Computed values

Compound & System & Theory & Remark & Result \\
\hline
interstitial H near the interface of amorphous Al2O3 on β-Ga2O3(-201) & 1.1 Å into the amorphous Al2O3 from interface 2, bonded to 1 O at charge +1, bonded to 1 Ga at charge -1 & r2SCAN & one site in one model; the same calculation in HSE06 missed its lab check & (+1/-1) trap energy level above the β-Ga$_2$O$_3$ valence band (E$_T$ − E$_V$) 3.00 eV \\
an O vacancy near the interface of amorphous SiO2 on β-Ga2O3(-201) & 1.4 Å into the amorphous SiO2 from interface 1, at a site bonded to 2 Si & HISS & one site in one model; not converged with the cell's size; the same calculation in HSE06 missed its lab check & (+2/0) trap energy level above the β-Ga$_2$O$_3$ valence band (E$_T$ − E$_V$) 4.01 eV \\